DFT results

Calculations on a neutral Ga-on-As antisite defect (site 7 of 8) in ordered Ga0.25Al0.75As [P3m1, no. 156] (supercell size: 64 atoms, reference: pure elements) with DFT (PBEsol) (remark: doubtful) yield an energy of formation of 2.63 eV.
Calculations on substitutional Mn on the Ni site in Ta3NiS6 [P6_322, no. 182] (substitution level 1/4) with DFT (PBEsol) (remark: doubtful: the run may have ended in a false, metastable or unconverged electronic or spin state) yield a lattice parameter a of 5.691 Å, a lattice parameter c of 11.65 Å, an average nearest-neighbor distance at the 6-coordinate dopant site of 2.274 Å and a relative change in mean atomic volume of -0.756 %.
With HSE06 hybrid DFT, we obtain for the (100) surface of ordered AlP0.6As0.4 [C2, no. 5] (film thickness 17.6 Å) (remark: doubtful: it includes the strain energy of another functional's geometry) a γ_surf of 1.58 J m⁻².
With r2SCAN meta-GGA, we obtain for the (10-10) surface of Hf2NiAsP [P63/mmc] (9.8 Å film) a γ_surf of 1.91 J m⁻².